Calculated properties

[ωB97M-V/SMD//B3LYP-D4] H₃PO₄-promoted Si–N hydrolysis of the silicon nitride model cluster SiF₃-NHSiF₃ in water, 3 additional explicit water molecules, 1 M etchant, associative pathway, not the lowest path found (remark: this method missed its lab check; rough, as a constrained structure stands in for a saddle; ωB97M-V's Si-N barriers are far below those from measured etch rates): Gibbs energy barrier at 25 °C (largest rise from the reactants or any minimum reached first) = 38.1 kJ/mol
[ωB97M-V/SMD//B3LYP-D4] aqueous Ti(OH)₃-OTi(OH)₃ + HCl reaction (Ti–O cleavage, TiO₂ cluster model), with 3 extra waters treated explicitly, 1 mol L⁻¹ preassembled etchant, metal first coordinates the incoming group (remark: this method missed its lab check; the metal has fewer neighbors than in many solids, so may react far more easily than its film; the metal may hold too few waters; ωB97M-V's barriers on metals are below measured ones; forms with a further bridge, which can be much lower, were left out): Gibbs energy barrier at 25 °C (largest rise from the reactants or any minimum reached first) = 44.1 kJ/mol, log10 of the Eyring rate per bond in s⁻¹ (25 °C, 1 mol/L of preassociated etchant) = 5.1
[r2SCAN-D4/SMD//B3LYP-D4] the aqueous cleavage of the Si-Ge bond of SiF3-Ge(SiH3)3 (a cluster model of SiGe) by HF, 3 further explicit waters, etchant at 1 mol/L, an alternative to the lowest path found, associative path (remark: this method missed its lab check; ωB97M-V's barriers for Ge and SiGe are far above those from measured etch rates): Gibbs energy barrier at 25 °C (largest rise from the reactants or any minimum reached first) = 65.2 kJ/mol
[ωB97M-V/C-PCM//B3LYP-D4] wet-etch step in which aqueous HF₂⁻ and NH₄⁺ together break the Si-N bond of the SiCN model Si(CH₂SiH₃)(OH)₂-NHSiH₃, associative route in 1 M pre-associated etchant with 3 extra explicit solvent waters (remark: this method missed its lab check; ωB97M-V's Si-N barriers are far below those from measured etch rates): Gibbs energy barrier at 25 °C (largest rise from the reactants or any minimum reached first) = 68.5 kJ/mol, log10 of the Eyring rate per bond in s⁻¹ (25 °C, 1 mol/L of preassociated etchant) = 0.8
[ωB97M-V/C-PCM//B3LYP-D4] the aqueous cleavage of the Ge-O bond of GeH(SiH3)2-OH (a cluster model of SiGe) by HCl, 3 further explicit waters, etchant at 1 mol/L, its parts already together, associative path (remark: this method missed its lab check): Gibbs energy barrier at 25 °C (largest rise from the reactants or any minimum reached first) = 18.7 kJ/mol, log10 of the Eyring rate per bond in s⁻¹ (25 °C, 1 mol/L of preassociated etchant) = 9.5
[ωB97M-V/SMD//B3LYP-D4] aqueous cleavage of the Si-C bond of Si(OH)-CH2 at a corner of the cage Si4(CH2)6, whose other corners bear H (a cluster model of SiC) by water, extra explicit H2O: 3, medium: pure water, path: associative, not the lowest found (remark: this method missed its lab check): Gibbs energy barrier at 25 °C (largest rise from the reactants or any minimum reached first) = 212.9 kJ/mol
[r2SCAN-D4/SMD//B3LYP-D4] the aqueous cleavage of the Hf-O bond of Hf(OH)3-OHf(OH)3 (a cluster model of HfO2) by H3PO4, 1 further explicit water, etchant at 1 mol/L, a path on which the metal first binds the new group (remark: this method missed its lab check; the metal has fewer neighbors than in many solids, so may react far more easily than its film; the metal may hold too few waters; ωB97M-V's barriers on metals are below measured ones; forms with a further bridge, which can be much lower, were left out): Gibbs energy barrier at 25 °C (largest rise from the reactants or any minimum reached first, even off the path) = 53.2 kJ/mol, log10 of the Eyring rate per bond in s⁻¹ (25 °C, 1 mol/L of etchant) = 3.5
[LC-ωPBE-D3(BJ)/SMD//B3LYP-D4] SiH(SiH₃)₂-SiH₃ + HO₂⁻ reaction in water (Si–Si bond oxidation, silicon cluster model), 2 addl. explicit H2O, 1 M etchant, alt. path (not lowest found), stepwise oxidation (remark: this method missed its lab check): Gibbs energy barrier at 25 °C (largest rise from the reactants or any minimum reached first) = 87.2 kJ/mol
[ωB97M-V/C-PCM//B3LYP-D4] H₃PO₄-mediated Si–N bond breaking with H₃O⁺ participation in the SiF₃-N(SiH₃)₂ cluster model of SiN_x in aqueous media, associative route in 1 M pre-associated etchant with 3 extra explicit solvent waters (remark: this method missed its lab check; ωB97M-V's Si-N barriers are far below those from measured etch rates): Gibbs energy barrier at 25 °C (largest rise from the reactants or any minimum reached first) = 54.0 kJ/mol, log10 of the Eyring rate per bond in s⁻¹ (25 °C, 1 mol/L of preassociated etchant) = 3.3
[ωB97M-V/SMD//B3LYP-D4] aqueous oxidation of the Si-Si bond of SiF-Si at a corner of a ten-atom cage cut from silicon and capped with H, as on a (111) face (a cluster model of silicon) by peracetic acid with HF, 3 additional explicit water molecules, 1 M preassociated etchant, stepwise oxidation (remark: this method missed its lab check): Gibbs energy barrier at 25 °C (largest rise from the reactants or any minimum reached first) = 85.7 kJ/mol, log10 of the Eyring rate per bond in s⁻¹ (25 °C, 1 mol/L of preassociated etchant) = -2.2
[PBE0-D3(BJ)/SMD//B3LYP-D4] aqueous-phase scission of the Si-O linkage by HF in the Si(CH₃)(OH)₂-OSiH₃ cluster representing a low-κ SiCOH dielectric, no additional explicit H2O molecules, 1 mol/L etchant, associative route (remark: this method missed its lab check): Gibbs energy barrier at 25 °C (largest rise from the reactants or any minimum reached first) = 99.0 kJ/mol, log10 of the Eyring rate per bond in s⁻¹ (25 °C, 1 mol/L of etchant) = -4.6
[ωB97M-V/SMD//B3LYP-D4] aqueous Al(OH)₂(H₂O)-AsH₂ + HBr reaction (Al–As cleavage, AlAs cluster model), direct mechanism with no adduct intermediate, 3 additional explicit waters, preformed etchant complex at 1 mol/L (remark: this method missed its lab check; the metal has fewer neighbors than in many solids, so may react far more easily than its film; the metal may hold too few waters; ωB97M-V's barriers on metals are below measured ones): Gibbs energy barrier at 25 °C (largest rise from the reactants or any minimum reached first) = 52.3 kJ/mol, log10 of the Eyring rate per bond in s⁻¹ (25 °C, 1 mol/L of preassociated etchant) = 3.6
[ωB97M-V/SMD//B3LYP-D4] cleavage of the Si–Si bond in the Si cluster model Si(SiH₃)F₂-SiH₃ by aqueous OH⁻, 2 additional explicit water molecules, 1 M etchant, associative pathway, not the lowest path found (remark: this method missed its lab check; rough, as a constrained structure stands in for a saddle): Gibbs energy barrier at 25 °C (largest rise from the reactants or any minimum reached first) = 41.0 kJ/mol
[PBE0-D3(BJ)/SMD//B3LYP-D4] Si–O bond breaking by OH⁻ in aqueous solution for Si(C₆H₅)(OH)₂–OSiH₃, a cluster model of a low-k dielectric film or silane monolayer, with 3 extra explicit water molecules and 1 M etchant, via an associative route (remark: this method missed its lab check): Gibbs energy barrier at 25 °C (largest rise from the reactants or any minimum reached first) = 49.8 kJ/mol, log10 of the Eyring rate per bond in s⁻¹ (25 °C, 1 mol/L of etchant) = 4.1
[LC-ωPBE-D3(BJ)/SMD//B3LYP-D4] aqueous Zr(OH)₃-OZr(OH)₃ + HF reaction (Zr–O cleavage, ZrO₂ cluster model), 1 further explicit water, [etchant] = 1 M, path with the metal binding the incoming group first (remark: this method missed its lab check; rough, as its top isn't a saddle; the metal has fewer neighbors than in many solids, so may react far more easily than its film; the metal may hold too few waters; ωB97M-V's barriers on metals are below measured ones; forms with a further bridge, which can be much lower, were left out): Gibbs energy barrier at 25 °C (largest rise from the reactants or any minimum reached first) = 52.0 kJ/mol, log10 of the Eyring rate per bond in s⁻¹ (25 °C, 1 mol/L of etchant) = 3.7
[PBE0-D3(BJ)/SMD//B3LYP-D4] the aqueous cleavage of the Si-N bond of Si(NH2)(OH)2-NHSiH3 (a cluster model of silicon nitride) by OH⁻ with N(CH3)4⁺, 3 further explicit waters, etchant at 1 mol/L, its parts already together, associative path (remark: this method missed its lab check; probably overstates the barrier, as another protonated group would leave first; ωB97M-V's Si-N barriers are far below those from measured etch rates): Gibbs energy barrier at 25 °C (largest rise from the reactants or any minimum reached first) = 59.5 kJ/mol, log10 of the Eyring rate per bond in s⁻¹ (25 °C, 1 mol/L of preassociated etchant) = 2.4
[PBE0-D3(BJ)/SMD//B3LYP-D4] aqueous AlCl₂(H₂O)-AsH₂ + HBr reaction (Al–As cleavage, AlAs cluster model), direct mechanism with no adduct intermediate, 3 additional explicit waters, preformed etchant complex at 1 mol/L (remark: this method missed its lab check; another path, with a much lower barrier, may be taken instead; the metal has fewer neighbors than in many solids, so may react far more easily than its film; the metal may hold too few waters; ωB97M-V's barriers on metals are below measured ones): Gibbs energy barrier at 25 °C (largest rise from the reactants or any minimum reached first) = 44.2 kJ/mol, log10 of the Eyring rate per bond in s⁻¹ (25 °C, 1 mol/L of preassociated etchant) = 5.1
[ωB97M-V/SMD//B3LYP-D4] aqueous cleavage of the Ga-O bond of Ga(OH)2(H2O)-OZn(OH)(H2O)2 (a cluster model of an oxide of In, Ga, Zn or Sn, such as IGZO or ITO) by OH⁻, hydrolysis reaction, 3 additional explicit waters, etchant concentration 1 mol/L (remark: this method missed its lab check; the metal has fewer neighbors than in many solids, so may react far more easily than its film; the metal may hold too few waters; ωB97M-V's barriers on metals are below measured ones; forms with a further bridge, which can be much lower, were left out): Gibbs energy barrier at 25 °C (largest rise from the reactants or any minimum reached first) = 27.1 kJ/mol, log10 of the Eyring rate per bond in s⁻¹ (25 °C, 1 mol/L of etchant) = 8.1
[ωB97M-V/SMD//B3LYP-D4] aqueous cleavage of the B-O bond of B(OH)F-OSi(OH)₃ (a cluster model of borosilicate glass) by HF₂⁻ with NH₄⁺, associative route in 1 M pre-associated etchant with 3 extra explicit solvent waters (remark: this method missed its lab check; rough, as its top isn't a saddle): Gibbs energy barrier at 25 °C (largest rise from the reactants or any minimum reached first, even off the path) = 49.5 kJ/mol, log10 of the Eyring rate per bond in s⁻¹ (25 °C, 1 mol/L of preassociated etchant) = 4.1
[ωB97M-V/C-PCM//B3LYP-D4] HF-mediated Si–N bond breaking with H₃O⁺ participation in the Si(NHSiH₃)(OH)₂-NHSiH₃ cluster model of SiN_x in aqueous media, associative route in 1 M pre-associated etchant with 3 extra explicit solvent waters (remark: this method missed its lab check; rough, as its top isn't a saddle; ωB97M-V's Si-N barriers are far below those from measured etch rates): Gibbs energy barrier at 25 °C (largest rise from the reactants or any minimum reached first) = 34.7 kJ/mol, log10 of the Eyring rate per bond in s⁻¹ (25 °C, 1 mol/L of preassociated etchant) = 6.7
[r2SCAN-D4/SMD//B3LYP-D4] HF₂⁻-mediated Si–O bond scission in the SiO₂ model cluster Si(OSiH₃)F₂-OSiH₃ in water, 1 supplementary explicit water, [etchant] 1 mol/L, associative route offered as an alternative to the lowest one found (remark: this method missed its lab check; with so few waters the barrier may be far off): Gibbs energy barrier at 25 °C (largest rise from the reactants or any minimum reached first) = 42.2 kJ/mol
[ωB97M-V/C-PCM//B3LYP-D4] oxidation of Si(OSiH₃)₂(SiH₃)-H at its Si-H bond by H₂SO₅ in aqueous solution (Si native oxide cluster model), 3 additional explicit water molecules, 1 M preassociated etchant, stepwise oxidation (remark: this method missed its lab check): Gibbs energy barrier at 25 °C (largest rise from the reactants or any minimum reached first) = 129.6 kJ/mol, log10 of the Eyring rate per bond in s⁻¹ (25 °C, 1 mol/L of preassociated etchant) = -9.9
[LC-ωPBE-D3(BJ)/SMD//B3LYP-D4] aqueous Si(OH)₂F-OSi(OH)₃ + H₃PO₄ reaction (Si–O cleavage, SiO₂ cluster model), with 2 extra explicit water molecules and 1 M etchant, via an associative route (remark: this method missed its lab check): Gibbs energy barrier at 25 °C (largest rise from the reactants or any minimum reached first) = 47.7 kJ/mol, log10 of the Eyring rate per bond in s⁻¹ (25 °C, 1 mol/L of etchant) = 4.4
[r2SCAN-D4/SMD//B3LYP-D4] HF₂⁻-mediated Si–O bond scission in the SiO₂ model cluster Si(OH)₂F-OSiH₃ in water, with 2 extra explicit water molecules and 1 M etchant, via an associative route (remark: this method missed its lab check; rough, as its top isn't a saddle): Gibbs energy barrier at 25 °C (largest rise from the reactants or any minimum reached first) = 25.2 kJ/mol, log10 of the Eyring rate per bond in s⁻¹ (25 °C, 1 mol/L of etchant) = 8.4
[ωB97M-V/C-PCM//B3LYP-D4] Si–Si hydrolysis of Si(SiH₃)₃-SiH₃ (silicon cluster model, aqueous, NH₃-assisted), with 3 extra explicit water molecules and 1 M etchant, via an associative route (remark: this method missed its lab check): Gibbs energy barrier at 25 °C (largest rise from the reactants or any minimum reached first) = 112.8 kJ/mol, log10 of the Eyring rate per bond in s⁻¹ (25 °C, 1 mol/L of etchant) = -7.0
[r2SCAN-D4/SMD//B3LYP-D4] the aqueous cleavage of the Si-Br bond of Si(SiH3)3-Br (a cluster model of silicon after a halogen's etch) by OH⁻, no further explicit waters, etchant at 1 mol/L, direct path with no adduct (remark: this method missed its lab check; rough, as its top isn't a saddle; with so few waters the barrier may be far off): Gibbs energy barrier at 25 °C (largest rise from the reactants or any minimum reached first) = 17.3 kJ/mol, log10 of the Eyring rate per bond in s⁻¹ (25 °C, 1 mol/L of etchant) = 9.8
[PBE0-D3(BJ)/SMD//B3LYP-D4] the aqueous cleavage of the Si-N bond of Si(OH)3-NHSiH3 (a cluster model of silicon nitride) by HF, no further explicit waters, etchant at 1 mol/L, associative path (remark: this method missed its lab check; ωB97M-V's Si-N barriers are far below those from measured etch rates): Gibbs energy barrier at 25 °C (largest rise from the reactants or any minimum reached first) = 50.6 kJ/mol, log10 of the Eyring rate per bond in s⁻¹ (25 °C, 1 mol/L of etchant) = 3.9
[ωB97M-V/C-PCM//B3LYP-D4] reaction of SiH(OH)₂-SiH₃ with H₂O₂/NH₃ in water (Si-Si bond oxidation, silicon cluster model), 3 additional explicit water molecules, 1 M preassociated etchant, stepwise oxidation (remark: this method missed its lab check): Gibbs energy barrier at 25 °C (largest rise from the reactants or any minimum reached first) = 46.7 kJ/mol, log10 of the Eyring rate per bond in s⁻¹ (25 °C, 1 mol/L of preassociated etchant) = 4.6
[ωB97M-V/C-PCM//B3LYP-D4] silicon–bromine bond cleavage by HF in aqueous media on a halogen-etched silicon surface modeled as a Si(SiH₃)₃–Br cluster, 1 explicit waters beyond the reactants, c(etchant) = 1 mol/L, associative (remark: this method missed its lab check): Gibbs energy barrier at 25 °C (largest rise from the reactants or any minimum reached first) = 45.9 kJ/mol, log10 of the Eyring rate per bond in s⁻¹ (25 °C, 1 mol/L of etchant) = 4.8
[ωB97M-V/SMD//B3LYP-D4] oxidation of the Si–H bond in the silicon cluster model SiH(SiH₃)₂–H by aqueous H₂O₂, with 6 extra water molecules treated explicitly, 1 mol L⁻¹ etchant, oxidation via a multistep mechanism (remark: this method missed its lab check): Gibbs energy barrier at 25 °C (largest rise from the reactants or any minimum reached first) = 145.4 kJ/mol, log10 of the Eyring rate per bond in s⁻¹ (25 °C, 1 mol/L of etchant) = -12.7, log10 of the second-order Eyring rate constant per bond in L mol⁻¹ s⁻¹ (25 °C, dilute limit) = -12.7
[LC-ωPBE-D3(BJ)/SMD//B3LYP-D4] neutral Si–O bond hydrolysis in Si(OH)₂F–OSi(OH)₃ (SiO₂ cluster model) in water, microsolvated by 6 additional waters, in pure water, associative channel (remark: this method missed its lab check): Gibbs energy barrier at 25 °C (largest rise from the reactants or any minimum reached first) = 42.7 kJ/mol, log10 of the Eyring rate per bond in s⁻¹ (25 °C, in pure water) = 5.3
[ωB97M-V/SMD//B3LYP-D4] reaction of H₃PO₄ with the indium silicate model compound In(OH)₂(H₂O)-OSi(OH)₃ to break the In–O bond under aqueous conditions, 3 extra explicit H2O, [etchant] = 1 M, incoming ligand coordinates to the metal first (remark: this method missed its lab check; the metal has fewer neighbors than in many solids, so may react far more easily than its film; the metal may hold too few waters; ωB97M-V's barriers on metals are below measured ones; forms with a further bridge, which can be much lower, were left out): Gibbs energy barrier at 25 °C (largest rise from the reactants or any minimum reached first) = 45.2 kJ/mol, log10 of the Eyring rate per bond in s⁻¹ (25 °C, 1 mol/L of etchant) = 4.9